{"compound": "transition state for gas-phase oxidative addition of CH₃OH to Ru(C₆H₆) to give RuH(C₆H₆)(CH₃O)", "system": "singlet-state reaction", "method": "ωB97X-D3(BJ)", "modulus of the imaginary frequency ω‡ [1/cm]": 1177, "r(Ru–C) for the extra bond linking the two reactants [angstrom]": 2.30, "Ru-C MBO (additional reactant–reactant bond)": 0.27, "r(Ru–H) for the extra bond linking the two reactants [angstrom]": 1.86, "Ru-H MBO (additional reactant–reactant bond)": 0.26, "net charge of the first reactant fragment from Hirshfeld population analysis [e]": 0.09}
{"compound": "gas-phase protonolysis TS for WF₆ + (CH₃)₂NNH₂ → W(CH₃N(CH₃)NH)F₅ + HF", "system": "singlet-state reaction", "method": "ωB97X-D3(BJ)", "modulus of the imaginary frequency ω‡ [1/cm]": 838, "net charge of the first reactant fragment from Hirshfeld population analysis [e]": -0.43}
{"compound": "transition state of the gas-phase reaction Ru(cymene) + Si(NH2)4 → RuH(NHSi(NH2)3)(cymene)", "system": "triplet path; second reactant: a molecular model of an amino group; surface modeled: silicon nitride; cymene: p-cymene", "method": "ωB97X-D3(BJ)", "remark": "another of the model's groups binds in the highest saddle, which may lie too low", "modulus of the imaginary frequency ω‡ [1/cm]": 1170, "net charge of the first reactant fragment from Hirshfeld population analysis [e]": 0.12, "excess of spin-up over spin-down electrons on the first reactant's atoms": 1.64}
{"compound": "transition state of the gas-phase oxidative addition Ir(Me-amd)(CO)2 + H2 → IrH2(Me-amd)(CO)2", "system": "singlet path; Me-amd: N,N'-dimethylacetamidinate", "method": "ωB97X-D3(BJ)", "modulus of the imaginary frequency ω‡ [1/cm]": 188, "net charge of the first reactant fragment from Hirshfeld population analysis [e]": -0.05}
{"compound": "the transition state of the gas-phase reaction Si(CH3)3(N(CH3)2) + SiF(OSiH3)3 → SiF(CH3)3 + Si(OSiH3)3(N(CH3)2)", "system": "singlet path; second reactant: a molecular model of a fluoride; surface modeled: silica", "method": "ωB97X-D3(BJ)", "modulus of the imaginary frequency ω‡ [1/cm]": 106, "net charge of the first reactant fragment from Hirshfeld population analysis [e]": 0.17}
{"compound": "TS for the homogeneous vapor-phase exchange of ligands that converts SiBr₄ and AlH₃ into SiHBr₃ and AlH₂Br", "system": "spin multiplicity 1, reaction step 1/2", "method": "ωB97X-D3(BJ)", "modulus of the imaginary frequency ω‡ [1/cm]": 185, "net charge of the first reactant fragment from Hirshfeld population analysis [e]": 0.15}
{"compound": "TS for the gas-phase reaction of SiCl₃(CH₂CH₂CH₃) with cyclo[NHSiH₂NHSiH₂] to give SiCl₂(CH₂CH₂CH₃)(NHSiH₂NHSiH₂Cl)", "system": "singlet path; second reactant: a molecular model of a silazane ring of two Si; surface modeled: silicon nitride", "method": "ωB97X-D3(BJ)", "modulus of the imaginary frequency ω‡ [1/cm]": 53, "net charge of the first reactant fragment from Hirshfeld population analysis [e]": -0.18}
{"compound": "the transition state of the gas-phase addition WOF4 + SiH4 → W(SiH3)(OH)F4", "system": "singlet path", "method": "ωB97X-D3(BJ)", "modulus of the imaginary frequency ω‡ [1/cm]": 1415, "r(W–H) for the extra bond linking the two reactants [angstrom]": 1.91, "W-H MBO (additional reactant–reactant bond)": 0.21, "net charge of the first reactant fragment from Hirshfeld population analysis [e]": -0.16}
{"compound": "TS for the homogeneous vapor-phase exchange of ligands that converts MoO₂Br₂ and SiH₂Cl₂ into MoH(O)₂Br and SiHBrCl₂", "system": "singlet-state reaction", "method": "ωB97X-D3(BJ)", "modulus of the imaginary frequency ω‡ [1/cm]": 99, "r(Mo–Si) for the extra bond linking the two reactants [angstrom]": 3.17, "Mo-Si MBO (additional reactant–reactant bond)": 0.18, "net charge of the first reactant fragment from Hirshfeld population analysis [e]": 0.03}
{"compound": "transition state of the gas-phase oxidative addition MoCp2 + CH3OH → MoH(CH3O)Cp2", "system": "along the triplet reaction coordinate", "method": "ωB97X-D3(BJ)", "modulus of the imaginary frequency ω‡ [1/cm]": 888, "net charge of the first reactant fragment from Hirshfeld population analysis [e]": 0.37, "excess of spin-up over spin-down electrons on the first reactant's atoms": 1.65}
{"compound": "transition state of the gas-phase ligand exchange Cu(iPr-amd) + AlH(CH3)2 → CuH + Al(iPr-amd)(CH3)2", "system": "singlet path, step 2 of 2; iPr-amd: N,N'-diisopropylacetamidinate", "method": "ωB97X-D3(BJ)", "modulus of the imaginary frequency ω‡ [1/cm]": 87, "r(Cu–Al) for the extra bond linking the two reactants [angstrom]": 2.56, "Cu-Al MBO (additional reactant–reactant bond)": 0.21, "net charge of the first reactant fragment from Hirshfeld population analysis [e]": 0.24}
{"compound": "transition state of the gas-phase protolysis Pt(CH3)2(cod) + CH3OH → Pt(CH3O)(CH3)(cod) + CH4", "system": "singlet path; cod: 1,5-cyclooctadiene", "method": "ωB97X-D3(BJ)", "modulus of the imaginary frequency ω‡ [1/cm]": 1362, "net charge of the first reactant fragment from Hirshfeld population analysis [e]": 0.19}
{"compound": "transition state of the gas-phase abstraction Ru(chd)(CO)3 + CH3 → Ru(cyclo[CH2CHCHCHCHCH])(CO)3 + CH4", "system": "doublet path; chd: 1,3-cyclohexadiene", "method": "ωB97X-D3(BJ)", "modulus of the imaginary frequency ω‡ [1/cm]": 1524, "net charge of the first reactant fragment from Hirshfeld population analysis [e]": 0.03, "excess of spin-up over spin-down electrons on the first reactant's atoms": 0.45}
{"compound": "transition state for the gas-phase silylation reaction SnCl₂ + SiH₄ → Sn(SiH₃)Cl + HCl", "system": "singlet-state reaction", "method": "ωB97X-D3(BJ)", "modulus of the imaginary frequency ω‡ [1/cm]": 886, "r(Sn–H) for the extra bond linking the two reactants [angstrom]": 2.16, "Sn-H MBO (additional reactant–reactant bond)": 0.13, "net charge of the first reactant fragment from Hirshfeld population analysis [e]": -0.01}
{"compound": "TS for the homogeneous vapor-phase exchange of ligands that converts SiH₂I₂ and SiH₃N(CH₃)₂ into SiHI₂N(CH₃)₂ and SiH₄", "system": "singlet-state reaction", "method": "ωB97X-D3(BJ)", "modulus of the imaginary frequency ω‡ [1/cm]": 337, "length of the additional Si–Si bond between the two reactants [angstrom]": 2.80, "Mayer bond order (MBO) of the additional Si···Si interaction between the reactants": 0.19, "net charge of the first reactant fragment from Hirshfeld population analysis [e]": -0.10}
{"compound": "the transition state of the gas-phase protolysis NbF5 + HI → NbF4I + HF", "system": "singlet path", "method": "ωB97X-D3(BJ)", "modulus of the imaginary frequency ω‡ [1/cm]": 826, "net charge of the first reactant fragment from Hirshfeld population analysis [e]": -0.06}